When N on O's site next to a vacancy of O in wurtzite ZnO (space group P63mc) (charge 0, spin 1/2, about Cs symmetry, nucleus: Zn with 3 O at 1.94 to 1.95 Å, with the most spin, mean of 2 alike) is calculated with DD-PBE0 on HSE06 geometries (remark: this charge is never the stable one; the isotropic part lacks core polarization), the isotropic ⁶⁷Zn hyperfine coupling a is 105 MHz and the axial ⁶⁷Zn hyperfine coupling b (A∥ = a + 2b) is 6.39 MHz.